| formula | space group | system | measured | theory | remark | result |
|---|---|---|---|---|---|---|
| Ti<sub>2</sub>Si<sub>5</sub> | P-1 | - | - | DFT (r2SCAN) | - | net magnetization 0.00 Bohr magnetons per atom |
| CuSn<sub>3</sub>As<sub>5</sub> | P1 | - | - | r²SCAN+rVV10 | - | cell volume per atom 25.7 Å3/atom |
| LiBa3Sc2GaAs2O5 | I-4m2 | (103) surface | - | DFT (r2SCAN) | may be polar | surface energy 0.87 J/m2 |
| Sc2SnTe4 | C2/m | no spin | - | r²SCAN+rVV10 | - | ΔE<sub>f</sub> -1.05 eV atom⁻¹ |
| Cu<sub>4</sub>Bi<sub>2</sub>O | C2/m | - | - | r²SCAN+rVV10 | - | net magnetization 0.00 Bohr magnetons per atom |
| ReSi<sub>18</sub>(NH)<sub>9</sub>(NH<sub>2</sub>)N<sub>20</sub> | P1 | - | - | DFT (r2SCAN) | - | ρ 3.08 g/cm³; formation energy with respect to competing phases 61 meV/atom; cohesive energy of the solid 5.29 eV atom⁻¹ |
| CaZrO | R3m | - | - | DFT (r2SCAN) | - | ρ 4.73 g/cm³; formation energy with respect to competing phases 53 meV/atom; cohesive energy of the solid 5.63 eV atom⁻¹; electronic DOS g(E<sub>F</sub>) 0.27 per eV per atom |
| NaAuHfO<sub>3</sub> | C2/m | - | - | DFT (r2SCAN) | - | ρ 8.51 g/cm³; formation energy with respect to competing phases 86 meV/atom; cohesive energy of the solid 5.56 eV atom⁻¹ |
| ZrTi<sub>2</sub>C<sub>3</sub> | P-3m1 | - | - | DFT (r2SCAN) | - | cell volume per atom 11.1 Å3/atom |
| CrAgAl<sub>2</sub> | P4/mmm | - | - | DFT (r2SCAN) | - | ρ 5.73 g/cm³; formation energy with respect to competing phases 49 meV/atom; cohesive energy of the solid 3.50 eV atom⁻¹; electronic DOS g(E<sub>F</sub>) 0.30 per eV per atom |
| Li<sub>2</sub>CuO<sub>2</sub> | Immm | start: r²SCAN | - | spin-polarised G0W0 from r²SCAN | - | lowest empty d level relative to the conduction band minimum (G0W0 on top of r²SCAN) 0.00 eV |
| nickel manganese titanium nitride (NiMnTi₂N₄) | Pmmn | - | - | DFT (r2SCAN) | - | maximum local magnetic moment 3.07 μ_B; magnetization 0.00 T; unsigned degree of spin polarisation at E<sub>F</sub> 0.00 %; energetic preference for ferromagnetism over the lowest-lying alternative ordering -65 meV per magnetic atom |
| ordered GeSe<sub>0.5</sub>S<sub>0.5</sub> | P2<sub>1</sub>/m | - | - | rev-vdW-DF2 | - | cell volume per atom 21.9 Å3/atom |
| Sc<sub>2</sub>Br<sub>3</sub> | C2/m | - | - | r²SCAN+rVV10 | - | ΔE<sub>f</sub> -1.62 eV atom⁻¹ |
| Cs<sub>4</sub>AuInSn<sub>3</sub> | P1 | (1-10) surface | - | DFT (r2SCAN) | - | surface energy 0.10 J/m2 |
| CuIrO<sub>3</sub> | P2/m | - | - | DFT (r2SCAN) | the magnetic order is undecided | maximum local magnetic moment 0.39 μ_B; magnetization 0.03 T; unsigned degree of spin polarisation at E<sub>F</sub> 33 %; energetic preference for ferromagnetism over the lowest-lying alternative ordering 2 meV per magnetic atom |
| ordered Cs<sub>2</sub>Te<sub>0.25</sub>Se<sub>0.75</sub> | I4/mmm | - | - | DFT (r2SCAN) | - | ρ 3.76 g/cm³; formation energy with respect to competing phases 4 meV/atom; cohesive energy of the solid 2.54 eV atom⁻¹ |
| FePO<sub>4</sub>-II | - | - | FePO4 (phase not stated): formation enthalpy = -1297 kJ/mol | r²SCAN+U | - | ΔE<sub>f</sub> -2.19 eV atom⁻¹ |
| BaLu2S4 | Pnma | - | - | DFT (r2SCAN) | - | ΔE<sub>f</sub> -2.43 eV atom⁻¹ |
| Th<sub>3</sub>Sb<sub>3</sub>As | R3c | (01-12) surface | - | r²SCAN+rVV10 | may be polar | surface energy 1.19 J/m2 |
| LiCo<sub>2</sub>Ge | Fm-3m | - | - | DFT (r2SCAN) | - | ρ 7.61 g/cm³; formation energy with respect to competing phases 95 meV/atom; cohesive energy of the solid 3.80 eV atom⁻¹; electronic DOS g(E<sub>F</sub>) 0.33 per eV per atom |
| SbSe<sub>3</sub> | C2 | - | - | r²SCAN+rVV10 | - | cell volume per atom 26.4 Å3/atom |
| MnMoN | Pmn2<sub>1</sub> | (010) surface | - | DFT (PBEsol) | - | surface energy 2.38 J/m2 |
| MnS<sub>2</sub> | R-3m | - | MnS2 (Pa-3): density = 3.46 g/cm³ | r²SCAN+rVV10 | - | ρ 3.57 g/cm³; formation energy with respect to competing phases -46 meV/atom; cohesive energy of the solid 4.00 eV atom⁻¹ |